rev-vdW-DF2 predicts that an adatom of Cl on free-standing monolayer 1T-HfSe2 (remark: depends on the cell's size; not checked against measurements) has a binding energy of the free neutral atom to the sheet (positive if bound) of 1.66 eV.

r²SCAN+rVV10 predicts that an adatom of H on free-standing monolayer 2H-MoSe2 (remark: the same atoms are lower as another defect; not checked against measurements) has a binding energy of the free neutral atom to the sheet (positive if bound) of 0.61 eV.

rev-vdW-DF2 predicts that a single O atom adsorbed on a suspended 2H-MoTe2 monolayer (remark: the same atoms are lower as another defect; not checked against measurements) has a binding energy of the free neutral atom to the sheet (positive if bound) of 3.07 eV.

HSE06 hybrid DFT predicts that interstitial vanadium inside the layer in free-standing monolayer 2H-MoS2 (remark: the same atoms are lower as another defect; not checked against measurements) has a binding energy of the free neutral atom to the sheet (positive if bound) of 0.05 eV.

r²SCAN+rVV10 predicts that In adatom on free-standing monolayer h-BN (remark: not checked against measurements) has a binding energy of the free neutral atom to the sheet (positive if bound) of 0.32 eV.

r²SCAN+rVV10 predicts that Li adatom on freestanding monolayer 1T-SnS2 (remark: depends on the cell's size; not checked against measurements) has a binding energy of the free neutral atom to the sheet (positive if bound) of 2.86 eV.

HSE06 hybrid DFT predicts that Ni adatom on freestanding monolayer 1T-ZrS2 (remark: not checked against measurements) has a binding energy of the free neutral atom to the sheet (positive if bound) of 3.17 eV.

HSE06 hybrid DFT predicts that an adsorbed Cl atom on an isolated single layer of 2D antimony in the buckled honeycomb phase (remark: not checked against measurements) has a binding energy of the free neutral atom to the sheet (positive if bound) of 1.76 eV.

r²SCAN+rVV10 predicts that Sn_i (intralayer) in free-standing monolayer 1T-SnSe2 (remark: depends on the cell's size; a carrier spreads over the cell; the same atoms are lower as another defect; not checked against measurements) has a binding energy of the free neutral atom to the sheet (positive if bound) of 2.47 eV.

HSE06 hybrid DFT predicts that an adatom of Ti on free-standing monolayer GaSe (remark: the same atoms are lower as another defect; not checked against measurements) has a binding energy of the free neutral atom to the sheet (positive if bound) of 1.98 eV.

HSE06 hybrid DFT gives H adsorbed on free-standing single-layer MoSi2N4 (remark: depends on the cell's size; not checked against measurements) a binding energy of the free neutral atom to the sheet (positive if bound) of 0.44 eV.

rev-vdW-DF2 gives Bi adatom on freestanding monolayer 1T-PtSe2 (remark: depends on the cell's size; not checked against measurements) a binding energy of the free neutral atom to the sheet (positive if bound) of 1.35 eV.

r²SCAN+rVV10 gives an adatom of Ti on free-standing monolayer SnS (puckered) (remark: the same atoms are lower as another defect; depends on the cell's size; not checked against measurements) a binding energy of the free neutral atom to the sheet (positive if bound) of 2.80 eV.

rev-vdW-DF2 gives Cl adatom on freestanding monolayer 1T-ZrSe2 (remark: depends on the cell's size; not checked against measurements) a binding energy of the free neutral atom to the sheet (positive if bound) of 1.79 eV.

r²SCAN+rVV10 predicts that an adatom of N on free-standing monolayer 1T-HfS2 (remark: the same atoms are lower as another defect; not checked against measurements) has a binding energy of the free neutral atom to the sheet (positive if bound) of 1.67 eV.

rev-vdW-DF2 predicts that O adsorbed on free-standing single-layer InSe (remark: the same atoms are lower as another defect; not checked against measurements) has a binding energy of the free neutral atom to the sheet (positive if bound) of 3.27 eV.

r²SCAN+rVV10 gives an adatom of Ni on free-standing monolayer 2H-WS2 (remark: not checked against measurements) a binding energy of the free neutral atom to the sheet (positive if bound) of 2.99 eV.

rev-vdW-DF2 gives a single S atom adsorbed on a suspended 2H-WSe2 monolayer (remark: the same atoms are lower as another defect; not checked against measurements) a binding energy of the free neutral atom to the sheet (positive if bound) of 1.74 eV.

rev-vdW-DF2 predicts that a single H atom adsorbed on a suspended 2H-WTe2 monolayer (remark: the same atoms are lower as another defect; not checked against measurements) has a binding energy of the free neutral atom to the sheet (positive if bound) of 0.75 eV.

rev-vdW-DF2 predicts that a single P atom adsorbed on suspended single-layer black phosphorus (remark: not checked against measurements) has a binding energy of the free neutral atom to the sheet (positive if bound) of 2.16 eV.

rev-vdW-DF2 gives Bi adsorbed on free-standing single-layer GaS (remark: not checked against measurements) a binding energy of the free neutral atom to the sheet (positive if bound) of 0.25 eV.

HSE06 hybrid DFT predicts that an adatom of F on free-standing monolayer arsenene (buckled honeycomb) (remark: not checked against measurements) has a binding energy of the free neutral atom to the sheet (positive if bound) of 2.38 eV.